We ran PET-OMat-S (machine-learned potential) on CuIn3Mg3Rh2 (P-62m) and found that its elastic constant C44 is 42.66 GPa, its Poisson's ratio (Hill average) is 0.316, its longitudinal speed of sound in a polycrystal is 4.319 km/s, its transverse speed of sound in a polycrystal is 2.242 km/s and its elastic Debye temperature is 284.9 K.
When B4TaZr (P6/mmm) is calculated with PET-OMAD-S (machine-learned potential), the elastic constant C44 is 234.2 GPa, the Poisson's ratio (Hill average) is 0.160, the longitudinal speed of sound in a polycrystal is 7.362 km/s, the transverse speed of sound in a polycrystal is 4.684 km/s and the elastic Debye temperature is 724.6 K.
We ran PET-OMAD-S (machine-learned potential) on AuPdSi2Sr (I-4m2) and found that its elastic constant C44 is 58.69 GPa, its Poisson's ratio (Hill average) is 0.292, its longitudinal speed of sound in a polycrystal is 4.511 km/s, its transverse speed of sound in a polycrystal is 2.445 km/s and its elastic Debye temperature is 306.6 K.
When MgZn6Zr (P4/mmm) is calculated with PET-OMat-S (machine-learned potential), the elastic constant C44 is 51.62 GPa, the Poisson's ratio (Hill average) is 0.259, the longitudinal speed of sound in a polycrystal is 4.527 km/s, the transverse speed of sound in a polycrystal is 2.584 km/s and the elastic Debye temperature is 334.7 K.
When AgAuMgZr (F-43m) is calculated with DFT-HSE06, the elastic constant C44 is 59.91 GPa, the Poisson's ratio (Hill average) is 0.337, the longitudinal speed of sound in a polycrystal is 4.214 km/s, the transverse speed of sound in a polycrystal is 2.091 km/s and the elastic Debye temperature is 262.8 K.
When Co2Sb2TiV (P-4m2) is calculated with MACE-MPA-0 (machine-learned potential), the elastic constant C44 is 57.99 GPa, the Poisson's ratio (Hill average) is 0.313, the longitudinal speed of sound in a polycrystal is 5.814 km/s, the transverse speed of sound in a polycrystal is 3.032 km/s and the elastic Debye temperature is 395.9 K.
We ran PET-OMat-S (machine-learned potential) on Ti2Ru4AgAl3 (P4mm) and found that its elastic constant C44 is 79.37 GPa, its Poisson's ratio (Hill average) is 0.300, its longitudinal speed of sound in a polycrystal is 5.673 km/s, its transverse speed of sound in a polycrystal is 3.032 km/s and its elastic Debye temperature is 412.5 K.
When Cd2Hg5Te7 (R3m) is calculated with Stillinger-Weber (force field), the elastic constant C44 is 14.29 GPa, the Poisson's ratio (Hill average) is 0.333, the longitudinal speed of sound in a polycrystal is 2.922 km/s, the transverse speed of sound in a polycrystal is 1.461 km/s and the elastic Debye temperature is 150.9 K.
When Cr3In2Mn (P4mm) is calculated with MACE-MPA-0 (machine-learned potential), the elastic constant C44 is 77.43 GPa, the Poisson's ratio (Hill average) is 0.221, the longitudinal speed of sound in a polycrystal is 4.604 km/s, the transverse speed of sound in a polycrystal is 2.756 km/s and the elastic Debye temperature is 363.9 K.
We ran PET-OMAD-S (machine-learned potential) on Pt3V2Zn (P4/mmm) and found that its elastic constant C44 is 121.3 GPa, its Poisson's ratio (Hill average) is 0.286, its longitudinal speed of sound in a polycrystal is 5.010 km/s, its transverse speed of sound in a polycrystal is 2.745 km/s and its elastic Debye temperature is 379.5 K.
When CaSe3Sn2 (P-3m1) is calculated with PET-OMAD-S (machine-learned potential), the elastic constant C44 is 44.88 GPa, the Poisson's ratio (Hill average) is 0.284, the longitudinal speed of sound in a polycrystal is 4.078 km/s, the transverse speed of sound in a polycrystal is 2.238 km/s and the elastic Debye temperature is 249.6 K.
When AlMo4Nb (P-3m1) is calculated with PET-OMat-S (machine-learned potential), the elastic constant C44 is 57.26 GPa, the Poisson's ratio (Hill average) is 0.356, the longitudinal speed of sound in a polycrystal is 5.728 km/s, the transverse speed of sound in a polycrystal is 2.707 km/s and the elastic Debye temperature is 359.6 K.
When RbKBaSrI6 (R3) is calculated with MACE-MPA-0 (machine-learned potential), the elastic constant C44 is 5.05 GPa, the highest zone-centre vibration of the computed cell is 110.3 cm⁻¹, the energy of mixing from K2BaSrI6 and Rb2BaSrI6 in the R3 structure is 1.141 meV/atom, the Poisson's ratio (Hill average) is 0.364, the longitudinal speed of sound in a polycrystal is 2.321 km/s and the transverse speed of sound in a polycrystal is 1.072 km/s.
We ran MACE-MPA-0 (machine-learned potential) on Nb4VMo (P-3m1) and found that its elastic constant C44 is 65.21 GPa, its Poisson's ratio (Hill average) is 0.414, its longitudinal speed of sound in a polycrystal is 5.228 km/s, its transverse speed of sound in a polycrystal is 2.001 km/s and its elastic Debye temperature is 262.5 K.
When BiCa2O6Sb (R-3) is calculated with MACE-MPA-0 (machine-learned potential), the elastic constant C44 is 55.50 GPa, the Poisson's ratio (Hill average) is 0.294, the longitudinal speed of sound in a polycrystal is 5.813 km/s, the transverse speed of sound in a polycrystal is 3.139 km/s and the elastic Debye temperature is 427.7 K.
When Ga3AlAs2Sb2 (P3m1) is calculated with DFT-r2SCAN, the elastic constant C44 is 31.00 GPa, the Poisson's ratio (Hill average) is 0.246, the Vickers hardness (empirical estimate) is 5.672 GPa, the longitudinal speed of sound in a polycrystal is 4.692 km/s, the transverse speed of sound in a polycrystal is 2.723 km/s and the elastic Debye temperature is 304.5 K.